First-principles data

Formula, System, Theory, Shortest distance from the molecule's O to the surface's Mo [Å], Height of the precursor's Mo above the undisturbed layer's top heavy atom [Å], Net Bader charge of the adsorbed molecule [e]
bare molybdenum(110), "Mo(CO)6 adsorbed on a full inhibitor layer of isopropanol (bound by iPrOH → C3H7O* + ½ H2; 3.9 per nm²), slab cell with a surface area of 1.54 nm²", r2SCAN+rVV10, 3.57, 2.9, -0.14